DFT results

Be$_{2}$Pb$_{2}$BiSb$_{3}$ in C2 was studied in TM, where its density of states within about 0.2 eV of the Fermi level equals 0.145 states/eV per atom.

BSi$_{2}$P in I$\bar{4}$2d (under 6 GPa pressure) was studied in PBEsol+D3 (remark: without LO-TO splitting), where its highest zone-center phonon equals 827 cm-1.

SnPb3Ge2Si2 in C2 was studied in GGA-PBEsol, where its density of states within about 0.4 eV of the Fermi level equals 0.185 states/eV per atom and its energy of mixing from Sn2GeSi and Pb2GeSi in the I212121 structure equals 0.396 meV/atom.

VFeCoGa in F-43m (-0.8% biaxial strain in the (001) plane) was studied in PBEsol+SOC, where its density of states within about 0.2 eV of the Fermi level equals 0.814 states/eV per atom, its largest spin moment on one atom equals 0.548 μB and its largest orbital moment on one atom, in size equals 0.004 μB.

Cd$_{5}$HgSe$_{6}$ in P3m1 was studied in GGA-PBEsol, where its formation energy equals -0.51 eV/atom.

Within SevenNet-l3i5 (machine-learned potential), Au$_{6}$TeSe$_{6}$ in R$\bar{3}$m is found to have a volume of 24.4 Å³/atom.

Sr$_{3}$ZnO$_{4}$ in I$\bar{4}$2m was studied in GGA-PBEsol, where its electron effective mass equals 0.38 m_e.

Cs$_{2}$Pb$_{2}$I$_{3}$Cl$_{2}$Br in Amm2 was studied in r2SCAN+SOC, where its theoretical band gap equals 1.08 eV.

LaY$_{2}$Cd$_{3}$ in P$\bar{3}$m1 was studied in WC, where its density of states within about 0.4 eV of the Fermi level equals 1.017 states/eV per atom.

Within PET-OMAD-S (machine-learned potential), HfAg$_{5}$ in P$\bar{6}$2m is found to have a bulk modulus of 123 GPa.

CdHfO$_{3}$ in Cmcm was studied in MACE-MPA-0 (machine-learned potential), where its formation energy equals -2.59 eV/atom.

Within GGA-PBEsol, Sc$_{2}$ZrN$_{2}$ in R$\bar{3}$m (remark: without LO-TO splitting) is found to have a highest zone-center phonon of 525 cm-1.